Calculated properties

r2SCAN+rVV10 run on palladium(111)/silica(101) (α-cristobalite structure) interface finished: metal–substrate distance = 2.29 Å
r2SCAN+rVV10 run on Co(0001) on MoO2(010) (tugarinovite structure) finished: metal–substrate distance = 1.47 Å
r2SCAN+rVV10 run on Zn(0001) on CaF2(110) (fluorite structure) finished: metal–substrate distance = 2.66 Å
r2SCAN+rVV10 run on Nb(110) on MgF2(101) (rutile structure) finished: metal–substrate distance = 1.96 Å